First-principles data

Q: What does PBEsol ΔSCF on r2SCAN+rVV10 geometries give for a surface Hf atom (bonded to 3 O and 4 F, and to S of the adsorbate; 2.1 Å below the adsorbate-free surface's top heavy atom) beside intact adsorbed H2S on fluorinated monoclinic HfO2(-111) surface (18.3 F/nm²) (coverage = 0.76/nm2) (remark: its lab check passed, but had no case like this; the surface is metastable, as it has a lower form; a bond of the surface opens; less sure for a transition metal in a compound)?
A: The EB(Hf 4f7/2) − EB(substrate Hf 4f7/2) is 0.91 eV.